Task: estimate the r²SCAN result for Nb2Si (space group P-62m).
Answer: volume 16.5 Å³/atom

Task: estimate the PET-OMat-S (machine-learned potential) result for TiSi3C4 (space group P3m1, No. 156).
Answer: shear modulus (Hill average) 104.6 GPa, Young's modulus (Hill average) 264.7 GPa, elastic constant C11 392.9 GPa, elastic constant C12 101.3 GPa, elastic constant C13 69.84 GPa and elastic constant C33 426.6 GPa

Task: estimate the PET-OMAD-S (machine-learned potential) result for WN (space group Pm-3m, No. 221).
Answer: shear modulus (Hill average) 203.3 GPa, Young's modulus (Hill average) 511.8 GPa, elastic constant C11 781.1 GPa, elastic constant C12 139.7 GPa, elastic constant C44 148.6 GPa and Poisson's ratio (Hill average) 0.259
Experimentally, WN (phase not stated) has a Young's modulus of 390 GPa (single crystal).

Q: What does MS2 give for GeSiO4 (space group Cmmm, No. 65)?
A: The theoretical band gap is 3.62 eV.

Q: What does PBE0-1/3 give for Pb3S2Se (space group Immm, No. 71)?
A: The theoretical band gap is 1.47 eV.

Q: What does HSE06 give for YBS3 (space group C2/m, No. 12) (+1.5% isotropic strain within the (001) plane)?
A: The lowest optical phonon at the zone centre (negative if imaginary) is 103.2 cm⁻¹.

Q: What does r²SCAN+SOC give for ErCoAg (space group Imma)?
A: The magnetic moment is 1.27 μB/atom.

Q: What does r²SCAN give for Ge2Sn4SiC (space group Amm2, No. 38) (-1.6% axial strain in the [100] direction)?
A: The volume is 24.9 Å³/atom.

Q: What does HSE12s+SOC give for ZrTiCo2Cu2In2 (space group P-4m2, No. 115) (-0.8% isotropic strain within the (110) plane)?
A: The theoretical band gap is 0.00 eV.

Q: What does HSE06 give for AgSn2 (space group Fm-3m, No. 225) (ε_biax = +1.6% in the (111) plane, all other strains zero)?
A: The lowest optical phonon at the zone centre (negative if imaginary) is 73.84 cm⁻¹.

Task: estimate the PBEsol result for AgBC4N4 (space group P-43m, No. 215).
Answer: theoretical band gap 4.19 eV

Task: estimate the PBEsol+SOC result for AuCu3 (space group I4/mmm).
Answer: density of states within about 0.2 eV of the Fermi level 0.293 states/eV per atom and mean Fermi velocity 9.891 10⁵ m/s

Q: What does OFR2 give for Mg3NbSbO8 (space group R3m)?
A: The electron effective mass is 0.37 m_e.

Task: estimate the PET-OMat-S (machine-learned potential) result for LaPtC2 (space group Amm2).
Answer: formation energy -0.33 eV/atom

Task: estimate the HSE03 result for ZrNi2Ag3 (space group P6/mmm, No. 191).
Answer: lowest optical phonon at the zone centre (negative if imaginary) -74.89 cm⁻¹

Q: What does PET-OMAD-S (machine-learned potential) give for In2Au3Sb5 (space group R3m, No. 160)?
A: The bulk modulus is 54 GPa.

Q: What does PBEsol give for Y2PtAg (space group Amm2, No. 38)?
A: The Poisson's ratio (Hill average) is 0.361, the longitudinal speed of sound in a polycrystal is 3.811 km/s, the transverse speed of sound in a polycrystal is 1.776 km/s and the elastic Debye temperature is 211.0 K.

Task: estimate the PBEsol result for Li2ClBr (space group I-42d, No. 122).
Answer: volume 22.2 Å³/atom

Q: What does HSE06 give for Tl2CdZnF6 (space group P4/mmm, No. 123) (+2.4% isotropic strain within the (001) plane)?
A: The theoretical smallest direct gap is 5.052 eV, the energy relative to the unstrained cell is 6.088 meV/atom and the mean in-plane stress, positive in tension is 2.623 GPa.

Q: What does r²SCAN give for Lu4SnC2Bi (space group P-6m2) (on the lattice of Lu4SnC2Sb)?
A: The lowest optical phonon at the zone centre (negative if imaginary) is 41.32 cm⁻¹.

Q: What does LDA give for CsLiHgS2 (space group I-4m2, No. 119)?
A: The theoretical band gap is 1.30 eV.

Q: What does PBEsol+DMFT give for BaCo2Ge2 (space group I4/mmm)?
A: The largest lasting moment of a d shell in the paramagnet is 0.103 μB, the largest instantaneous moment of a d shell is 1.399 μB and the mass enhancement of the quasiparticles is 1.262.

Q: What does r²SCAN give for Sc3MgGa2 (space group P4/mmm, No. 123)?
A: The lowest optical phonon at the zone centre (negative if imaginary) is 105.5 cm⁻¹.

Task: estimate the PBEsol result for SbCrO3 (space group R3c, No. 161).
Answer: formation energy -1.56 eV/atom

Q: What does LDA give for HgSe (space group Pnma, No. 62) (-2.25% isotropic strain within the (100) plane)?
A: The lowest optical phonon at the zone centre (negative if imaginary) is 17.40 cm⁻¹.

Q: What does BEEF-vdW give for MoPtS2Se2 (space group P-6m2, No. 187) (remark: doubtful: it relaxed to a cell whose proportions differ from the given one's by over 8%)?
A: The volume is 22.2 Å³/atom.

Q: What does HSE06 give for AlB2P2Sb (space group P3m1)?
A: The theoretical smallest direct gap is 1.327 eV.

Q: What does TASK give for HgZn7Te8 (space group P3m1, No. 156)?
A: The theoretical smallest direct gap is 1.517 eV.

Q: What does r²SCAN+rVV10 give for RaPbWO6 (space group P312)?
A: The volume is 16.8 Å³/atom.

Task: estimate the PBEsol+SOC result for Ba3RhO6 (space group C2/m) (remark: not the ground state).
Answer: density of states within about 0.2 eV of the Fermi level 0.360 states/eV per atom, largest spin moment on one atom 1.398 μB and largest orbital moment on one atom, in size 0.008 μB

Q: What does HSE06 give for CaCu2SiSe4 (space group I-42m)?
A: The elastic Debye temperature is 207.8 K.

Task: estimate the PBEsol result for Pd2Cu3In (space group P-62m, No. 189) (keeping the Au2Cu3In lattice).
Answer: resistivity from phonons at 300 K (in the basal plane) 8.802 μΩ cm, resistivity from phonons at 300 K (along c) 8.801 μΩ cm, electron-phonon coupling constant λ 0.298 and electrons' mean free path at 300 K 13.18 nm